DFT results

Q: What does r2SCAN give for Ga<sub>3</sub>PAs<sub>2</sub> (space group C2/m) (C2/m configuration, 50% heteroatomic pairs) (remark: doubtful: it includes the strain energy of another functional's geometry)?
A: The configurational energy relative to the ordered C2/m structure containing 56% unlike pairs is -4.473 meV/atom.